Measurements on BaPb (Cmcm) find a formation enthalpy of -36 kcal/mol, or -0.781 eV/atom (298 K). At the PBEsol level, BaPb (space group P63/mmc) shows a formation energy of -0.42 eV atom⁻¹.